First-principles data

Q: What does optB86b-vdW on r2SCAN geometries give for solute Bi atoms in TiN [Fm-3m] (chemical potentials bounded by the elemental phases or spontaneous vacancy formation, competing compounds not considered) (remark: the same calculation in r2SCAN missed its lab check)?
A: The activation energy for Ti-vacancy-mediated diffusion at equilibrium under Ti-rich conditions, referenced to the most stable site is 5.65 eV, the activation energy for N-vacancy-mediated diffusion at equilibrium under Ti-rich conditions, referenced to the most stable site is 3.90 eV, the activation energy for Ti-vacancy-mediated diffusion at equilibrium under N-rich conditions, referenced to the most stable site is 3.13 eV and the activation energy for N-vacancy-mediated diffusion at equilibrium under N-rich conditions, referenced to the most stable site is 11.45 eV.

Task: estimate the PBEsol on r2SCAN geometries result for solute Hf atoms in Ti2N [P4_2/mnm] (chemical potentials bounded by the elemental phases or spontaneous vacancy formation, competing compounds not considered) (remark: the same calculation in r2SCAN missed its lab check).
Answer: activation energy for Ti-vacancy-mediated diffusion at equilibrium under Ti-rich conditions, referenced to the most stable site 6.33 eV and activation energy for Ti-vacancy-mediated diffusion at equilibrium under N-rich conditions, referenced to the most stable site 4.12 eV